First-principles data

Q: What does r2SCAN meta-GGA give for TiMnSb [P4/nmm]?
A: The magnetic moment per atom is 0.00 μB/atom.

Task: estimate the HSE06 fit to orders, Monte Carlo result for BiZnFe11O19 [P6_3mc] (transition: Curie).
Answer: TC from Jij fitted to HSE06 energies of spin configurations 489 K

Task: estimate the r²SCAN+U+rVV10 result for FeTa3O6F6 [P2_1/c].
Answer: mean atomic volume 13.7 Å³ per atom

Q: What does r²SCAN+U give for Li2FeF4 [Cmcm]?
A: The G is 40 GPa and the Young's modulus (Y) is 102 GPa.

Q: What does r2SCAN meta-GGA give for CaCu3O4 [Pm-3n]?
A: The formation energy from the elements is -1.40 eV atom⁻¹.

Task: estimate the r2SCAN meta-GGA result for Cd3Cr8GeS16 [P-4m2].
Answer: K0 85 GPa

Task: estimate the r2SCAN meta-GGA result for Ca2RhSi [Cc].
Answer: magnetic moment per atom 0.00 μB/atom

Q: What does r2SCAN meta-GGA give for VNi2Sn2 [P2_1/c]?
A: The magnetic moment per atom is 0.00 μB/atom.

Task: estimate the r²SCAN+rVV10 result for the (2-1-13) face of Sc3RhO6 [R3] (remark: may be polar).
Answer: surface energy γ 2.01 J/m²

Q: What does r2SCAN meta-GGA give for VFe2B4 [Immm]?
A: The largest site-resolved magnetic moment is 2.16 μ_B, the Js is 0.00 T, the absolute spin polarisation at the Fermi level is 0.00 % and the E(lowest non-FM order) − E(FM) is -21.7 meV per magnetic atom.

Task: estimate the r2SCAN meta-GGA result for Nb3Fe3C [Fd-3m].
Answer: G 114 GPa and Young's modulus (Y) 286 GPa

Task: estimate the r2SCAN meta-GGA result for MgMnNi4 [F-43m].
Answer: theoretical energy band gap 0.00 eV

Task: estimate the r2SCAN meta-GGA result for Ba2Mn2O5 [I4_1/amd].
Answer: formation energy from the elements -2.48 eV atom⁻¹

Task: estimate the r²SCAN+U+rVV10 result for ZnSb3O5F [Cc].
Answer: mean atomic volume 15.0 Å³ per atom

Task: estimate the r²SCAN+rVV10 result for InSbO3 [Pnma].
Answer: theoretical direct band gap 2.50 eV

Task: estimate the r2SCAN meta-GGA result for CuZnGaS3 [P2_1].
Answer: formation energy from the elements -0.79 eV atom⁻¹

Q: What does r2SCAN meta-GGA give for Y2IrO5 [C2/c]?
A: The magnetic moment per atom is 0.00 μB/atom.

Q: What does r²SCAN+rVV10 give for NbBi2Sb [P4/nmm]?
A: The theoretical energy band gap is 0.00 eV.

Task: estimate the r²SCAN+rVV10 result for TiGeNbTe4 [P-1].
Answer: formation energy from the elements -0.60 eV atom⁻¹

Q: What does r²SCAN+rVV10 give for Ti4Te5 [C2/c] (remark: the magnetic order is undecided)?
A: The magnetic moment per atom is 0.24 μB/atom.

Q: What does HSE06 hybrid DFT give for forsterite (Mg2SiO4) [Pnma]?
A: The theoretical energy band gap is 6.70 eV.
Measurements on it find a band gap of 8.8 eV (forsterite).

Q: What does PBEsol+DMFT at 600 K with a fixed double counting, paramagnetic give for GdCoGe [P4/nmm] (double counting: fixed, bands: pbesol, kelvin: 600)?
A: The PM-state E_gap (DMFT) is 0.0 eV, the DMFT mass renormalization is 1.80, the DMFT Sommerfeld coefficient per mole of formula units is 14.5 mJ/(mol K²), the largest dynamically screened local magnetic moment along a single axis in the paramagnetic phase (DMFT) is 0.50 μ_B and the largest equal-time local moment along one axis in DMFT is 1.49 μ_B.

Task: estimate the r2SCAN meta-GGA result for Sr2FeAuS4 [P-1].
Answer: formation energy from the elements -1.37 eV atom⁻¹

Task: estimate the r²SCAN+rVV10 result for TiTe3 [P21/m].
Answer: magnetic moment per atom 0.00 μB/atom